Simulation summary

crystal & space group & functional & resistivity rise at 300 K [% per K] & resistivity at 77 K [μΩ cm] & resistivity of 8nm wire along best of three axes at 300 K [μΩ cm] & current weighted mean free path at 300 K [nm] & Drude lifetime at 300 K [fs] & electronic thermal conductivity by Wiedemann Franz at 300 K [W/(m K)] \\
\hline
Ba4Nb3O10 & I4/mmm & DFT (r2SCAN) & 0.48 & 1.4 & 23 & 11 & 20 & 36 \\
SrNiGe2 & Cmcm, orthorhombic & DFT (r2SCAN) & 0.35 & 4.8 & 30 & 5.4 & 8.7 & 27 \\
BaZnSn & P6_3/mmc, hexagonal & DFT (r2SCAN) & 0.35 & 15 & 130 & 14 & 27 & 9.7 \\
ThRhSi3 & I4mm, tetragonal & PBEsol + SOC & 0.38 & 3.8 & 37 & 7.5 & 12 & 26 \\